First-principles data

r2SCAN+rVV10 predicts that a neutral Ga atom on Al's site in clean AlN(10-10) (1.23 nm² cell) has a mean bond distance from Ga in the top atomic layer to neighbouring host atoms of 1.86 angstrom, a mean Ga–host bond length d$_{avg}$ at a site in the second atomic layer of 1.94 angstrom, a mean Ga–host bond length with Ga two atomic layers below the topmost layer of 1.94 angstrom, a mean length of the Ga atom's bonds to the host (in the fourth atomic layer) of 1.94 Å and a mean bond length ⟨d(Ga–host)⟩ for Ga at a site in the 6th atomic layer of 1.94 angstrom.

r2SCAN+rVV10 predicts that the reaction Ga (adatom) + Ge (top layer) → Ga (top layer) + Ge (adatom) (incorporation of an adatom) on clean Ge(001)-2×1 (2.56 nm² cell) has a d$_{avg}$(Ga–host) for the Ga adatom's bonds of 2.66 angstrom and an average bond length between Ga in the topmost layer and the host atoms of 2.45 angstrom.